Simulation summary

Task: estimate the CCSD(T)//ωB97X-D3(BJ) result for gaseous RhCl(NH2) (name: amidochlororhodium) (remark: not checked against measurements; a ground state's spin is unsure).
Answer: adiabatic ionisation energy 8.71 eV and AEA 2.43 eV

Q: What does CCSD(T)//ωB97X-D3(BJ) give for gaseous PBr3 (name: phosphorus tribromide) (remark: not checked against measurements)?
A: The adiabatic ionisation energy is 9.37 eV, the vertical first electron affinity is 0.30 eV, the AEA is 1.67 eV and the anion vertical electron detachment energy (VEDE) is 3.51 eV.

Q: What does CCSD(T)//ωB97X-D3(BJ) give for gaseous SiFClI (name: chlorofluoroiodosilyl radical)?
A: The adiabatic ionisation energy is 7.78 eV.

Q: What does ωB97M-V//ωB97X-D3(BJ) give for gaseous CI (name: iodomethylidyne radical)?
A: The adiabatic ionisation energy is 8.55 eV.

Q: What does r2SCAN-D4//ωB97X-D3(BJ) give for gaseous Ga(CF3)3 (name: tris(trifluoromethyl)gallium) (remark: not checked against measurements)?
A: The adiabatic ionisation energy is 9.98 eV, the vertical first electron affinity is 1.51 eV, the AEA is 2.35 eV and the anion vertical electron detachment energy (VEDE) is 3.37 eV.

Task: estimate the B2GP-PLYP-D3(BJ)//ωB97X-D3(BJ) result for gaseous Ni(NH2)2 (name: diamidonickel) (remark: not checked against measurements; a ground state's spin is unsure).
Answer: adiabatic ionisation energy 8.53 eV

Task: estimate the PBE0-D3(BJ)//ωB97X-D3(BJ) result for gaseous AlH2(CF3) (name: dihydrido(trifluoromethyl)aluminium) (remark: not checked against measurements).
Answer: adiabatic ionization potential with rearrangement of the cation 9.61 eV, vertical first electron affinity 0.71 eV, AEA 1.13 eV and anion vertical electron detachment energy (VEDE) 1.91 eV

Q: What does ωB97M-V//ωB97X-D3(BJ) give for gaseous AlH(NMe2)2 (name: bis(dimethylamido)hydridoaluminium) (remark: not checked against measurements)?
A: The adiabatic ionisation energy is 7.72 eV.

Q: What does ωB97M-V//ωB97X-D3(BJ) give for gaseous AsPhCl (name: chloro(phenyl)arsenic) (remark: not checked against measurements)?
A: The adiabatic ionisation energy is 7.55 eV.

Task: estimate the PBE0-D3(BJ)//ωB97X-D3(BJ) result for gaseous Rh(CO)(CNMe) (name: carbonyl(methyl isocyanide)rhodium) (remark: not checked against measurements; a ground state's spin is unsure).
Answer: adiabatic ionisation energy 6.83 eV

Q: What does ωB97M-V//ωB97X-D3(BJ) give for gaseous ZrCl2(NC4H8) (name: dichloro(pyrrolidino)zirconium) (remark: not checked against measurements)?
A: The adiabatic ionisation energy is 6.69 eV.

Q: What does ωB97M-V//ωB97X-D3(BJ) give for gaseous As(iPr) (name: isopropylarsenic) (remark: not checked against measurements)?
A: The adiabatic ionisation energy is 7.82 eV.